trigonal CdHgZnSe₃ (#156) by PBEsol => ρ_calc 6.429 g/cm³, average distance from each atom to its closest neighbor 2.546 Å, cell length a 4.202 Å, lattice parameter c 10.39 Å, avg. NN distance at the Se site (4 neighbors) 2.585 Å
tetragonal Ti₂CrMo (#123) by r2SCAN => ρ_calc 6.525 g/cm³, average distance from each atom to its closest neighbor 2.721 Å, cell length a 4.444 Å, lattice parameter c 3.141 Å, avg. NN distance at the Ti site (8 neighbors) 2.721 Å
trigonal MgCdZn₄Se₆ (#156) by HSE06 => ρ_calc 4.905 g/cm³, average distance from each atom to its closest neighbor 2.489 Å, cell length a 4.105 Å, lattice parameter c 20.23 Å, avg. NN distance at the Se site (4 neighbors) 2.520 Å
monoclinic TiTaAl₆ (#12) by r2SCAN => ρ_calc 5.191 g/cm³, average distance from each atom to its closest neighbor 2.698 Å, cell length a 9.369 Å, lattice parameter b 3.823 Å, lattice parameter c 7.647 Å, angle β between the conventional lattice vectors a and c 114.1 °
Ge3Ga2Te6 (R-3m) by r2SCAN+rVV10 => ρ_calc 6.352 g/cm³, average distance from each atom to its closest neighbor 2.836 Å, cell length a 4.085 Å, lattice parameter c 60.93 Å, avg. NN distance at the Ga site (6 neighbors) 2.900 Å
hexagonal Li₄Pd₂GaAl (#187) by r2SCAN => ρ_calc 4.428 g/cm³, average distance from each atom to its closest neighbor 2.543 Å, cell length a 4.315 Å, lattice parameter c 7.845 Å, avg. NN distance at the Li site (11 neighbors) 2.779 Å
cubic Cs₂LiYI₆ (#225), -1% strain applied along the [110] axis by HSE06 => ρ_calc 4.307 g/cm³, average distance from each atom to its closest neighbor 3.236 Å, d_min(Y–first shell) 3.007 Å, longest Y bond length in the first coordination shell 3.012 Å, mean lateral strain ε_lat 0.276 %
NaAuS (P63/mmc) by PBEsol => ρ_calc 6.771 g/cm³, average distance from each atom to its closest neighbor 2.670 Å, cell length a 4.202 Å, avg. NN distance at the S site (3 neighbors) 2.426 Å
tetragonal POF (#92) by r2SCAN => ρ_calc 2.311 g/cm³, average distance from each atom to its closest neighbor 1.652 Å, cell length a 5.155 Å, lattice parameter c 7.137 Å, avg. NN distance at the P site (6 neighbors) 2.294 Å
triclinic Cu₄Ag₂Al₉ (#2) by r2SCAN => ρ_calc 5.383 g/cm³, average distance from each atom to its closest neighbor 2.599 Å, cell length a 4.722 Å, lattice parameter b 6.998 Å, lattice parameter c 7.057 Å
SrCa3Ir2Ag2N2 (Pmna) by r2SCAN => ρ_calc 6.932 g/cm³, average distance from each atom to its closest neighbor 2.410 Å, cell length a 7.537 Å, lattice parameter b 7.277 Å, lattice parameter c 7.302 Å
cubic HgSnBi₂ (#225) by r2SCAN => ρ_calc 10.60 g/cm³, average distance from each atom to its closest neighbor 3.347 Å, cell length a 7.731 Å, avg. NN distance at the Hg site (8 neighbors) 3.347 Å
cubic LaYO₃ (#221) by HSE06 => ρ_calc 5.845 g/cm³, average distance from each atom to its closest neighbor 2.317 Å, cell length a 4.279 Å, avg. NN distance at the Y site (6 neighbors) 2.140 Å
monoclinic CuSb₂Se₆ (#12) by r2SCAN+rVV10 => ρ_calc 5.668 g/cm³, average distance from each atom to its closest neighbor 2.484 Å, cell length a 12.03 Å, lattice parameter b 3.890 Å, lattice parameter c 10.14 Å, angle β between the conventional lattice vectors a and c 105.2 °
orthorhombic LaAuCu₂ (#63) by r2SCAN => ρ_calc 9.973 g/cm³, average distance from each atom to its closest neighbor 2.668 Å, cell length a 4.515 Å, lattice parameter b 10.31 Å, lattice parameter c 6.626 Å, shortest distance between gold and a neighbouring atom 2.716 Å
rhombohedral CaAgTeBr (#166) by HSE06+D3 => ρ_calc 4.971 g/cm³, average distance from each atom to its closest neighbor 2.899 Å, cell length a 4.490 Å, lattice parameter c 40.82 Å, avg. NN distance at the Br site (3 neighbors) 2.948 Å